Formula; Space group; Case; Method; Remark; Result
tetragonal (P42/nmc) HfO2 with Sn on 6.25% of the cation sites; -; clamped to the polar phase's (001) plane at 0% biaxial strain, in its own lowest orientation, one quasi-random Hf30Sn2O64 cell; r²SCAN+rVV10; "not checked against measurements; the tetragonal cell is distorted, and is tetragonal only on average"; orientationally averaged ε_∞ 4.69
otherwise H-terminated Si(110); -; band of the twist of GeH2 bonded to Ge and Si (one mode per cell) at the reacting site after the step Ge2H6(g) → Ge2H5* + H* (at two bonded surface atoms (bare Si and bare Si)), 1.3 nm² cell; DFT-PBEsol; "not checked against measurements; the product may have lower forms; rough, from few k-points"; in-plane infrared intensity I_x + I_y per cell 17 km/mol
aqueous-phase silicon–nitrogen bond hydrolysis assisted by NH₃ in silicon nitride modeled as the Si(NH₂)F₂-NHSiH₃ cluster; -; 3 further explicit waters, etchant at 1 mol/L, associative path; ωB97M-V/C-PCM//B3LYP-D4; "this method missed its lab check; the change with temperature is unreliable; ωB97M-V's Si-N barriers are far below those from measured etch rates"; log10(k_Eyring/s⁻¹) per bond at 80 °C with 1 mol/L etchant 4.1
a-In–Ga–Zn–O with cation ratio In:Ga:Zn = 1:4:1; -; "O atom (bonded to 1 In and 2 Ga; 2.94 Å from the defect) at interstitial H (charge +1; as a hydroxyl; nearest metals Ga at 2.5 Å, Ga at 2.5 Å, Ga at 2.8 Å, Ga at 2.8 Å and In at 3.0 Å)"; DFT (r2SCAN); "not checked against measurements; a learned potential made the glass; without the cell's charged background, about 0.2 eV higher per unit of positive charge; with the core hole its sign may differ"; "O 1s XPS binding energy shift (initial-state approximation) referenced to the mean of all O sites in the defect-free film -0.08 eV; initial-state O 1s core-level binding energy shift relative to the same atom in the defect-free structure 0.03 eV"
vapor-phase conversion of WOF₄ and GeH₄ into WH(O)F₃ and GeH₃F by exchange of ligands; -; -; CCSD(T)//ωB97X-D3(BJ); "not checked against measurements; its basis overbinds saddles with such heavy atoms, so the barrier is probably too low"; enthalpic barrier at 298 K from infinitely separated reactants along the singlet reaction path 104.8 kJ/mol
amorphous In-Zn-O with In:Zn = 2:1; -; "O atom (bonded to 3 In and 1 Zn; 3.53 Å from the defect) at an O vacancy (charge 0; the missing O was bonded to 3 In and 1 Zn; nearest metals In at 1.6 Å, In at 2.1 Å, In at 2.4 Å, Zn at 2.7 Å and In at 3.7 Å)"; DFT (r2SCAN); "not checked against measurements; a learned potential made the glass; it may ionize in a larger cell; with the core hole its sign may differ"; "O 1s XPS binding energy shift (initial-state approximation) referenced to the mean of all O sites in the defect-free film 0.05 eV; initial-state O 1s core-level binding energy shift relative to the same atom in the defect-free structure -0.10 eV"
indium diffusion in the Rh lattice; -; -; DFT (r2SCAN); this method missed its lab check; Q_d, including any defect formation 3.43 eV
Mo(110), with half a layer of O in threefold hollows (2×1), then modified (added F: 3.6 per nm²); -; recoil ejection of F from the surface, kick along the outward normal to the F atom, which has 3 F-Mo bonds to the surface and is outermost, 1.12 nm² cell at 0 K, one trajectory after a recoil of 5.296 eV; r²SCAN molecular dynamics; -; "increase in potential energy at t = 7.57 fs 0.92 eV; increase in potential energy at t = 16.35 fs 2.31 eV; increase in potential energy at t = 25.29 fs 3.24 eV; increase in potential energy at t = 38.72 fs 3.93 eV; increase in potential energy at t = 54.82 fs 4.23 eV"
tetragonal GeO₂; -; Va_O, net spin 0 μB at charge +2 and 1 μB at charge +1; r²SCAN + one-dimensional multiphonon theory with HSE06 coupling; "one charge is never the lowest (negative U); other routes probably dominate; such values missed their lab check badly, and real capture can be far faster"; direct non-radiative multiphonon capture cross-section for holes at room temperature, defect initially in charge state +1 1.1e-23 cm²
m-HfO₂; -; nearest-neighbor Va_O–Va_O pair, on the O site with 4 Hf neighbours at a mean 2.20 Å and the O site with 3 Hf neighbours at a mean 2.08 Å, net spin 1 μB at charge +1 and 0 μB at charge 0; DD-r²SCAN; such values missed their lab check; FWHM at 0 K of the luminescence from electron capture by a centre of charge +1 0.43 eV
zinc-blende GaAs; F-43m; Ag on Ga's site, charge -2, atom: As with 3 Ga at 2.40 Å and 1 Ag at 2.51 Å, 2.5 Å from the defect; HSE06 ΔSCF on r²SCAN geometries; "such values missed their lab check; one k-point can split like atoms by about 0.3 eV"; As 3d binding energy shift with respect to the pristine bulk -1.02 eV
aqueous-phase scission of the scandium–oxygen bond in Sc(OH)F(H₂O)-OSc(OH)₂(H₂O) (a molecular model for Sc₂O₃) by H₂O₂ (whose oxygen–oxygen bond stays intact); -; 3 further explicit waters, etchant at 1 mol/L, an alternative to the lowest path found, a path on which the metal first binds the new group; PBE0-D3(BJ)/SMD//B3LYP-D4; "this method missed its lab check; a structure keeps a stray imaginary mode; the metal has fewer neighbors than in many solids, so may react far more easily than its film; the metal may hold too few waters; ωB97M-V's barriers on metals are below measured ones; forms with a further bridge, which can be much lower, were left out"; largest free energy barrier at 25 °C measured from the reactants or any preceding minimum 38.2 kJ/mol